DFT results

A V_N center in beta-Si₃N₄ (energetically preferred configuration in each charge state) was studied in hybrid DFT (HSE06) (remark: the supercell may bias an open shell's anisotropy; not checked against measurements), where its strain derivative of the formation energy in charge state 0 under tensile biaxial strain in the (001) plane equals 52 meV/%, its strain derivative of the defect formation energy for uniaxial stress along [100] (tensile strain positive), charge state 0, minimum over defect orientations equals -45 meV/% and its dE_f/dε for uniaxial stress ∥ [100] (ε > 0 in tension, q = 0, max. over orientations) equals 125 meV/%.
The Hᵢ–B_Si center in zircon-type HfSiO₄ (energetically preferred configuration in each charge state) was studied in hybrid DFT (HSE06) (remark: the supercell may bias an open shell's anisotropy; not checked against measurements), where its strain derivative of the defect formation energy, dE_f/dε, for biaxial tension in the (001) plane, q = +1, EF at the VBM equals 7 meV/%, its strain derivative of the defect formation energy for uniaxial stress along [100] (tensile strain positive), charge state +1, EF at the VBM, minimum over defect orientations equals -62 meV/% and its max. dE_f/dε over orientations (uniaxial stress ∥ [100], tensile ε > 0, q = +1, EF = E_VBM) equals 68 meV/%.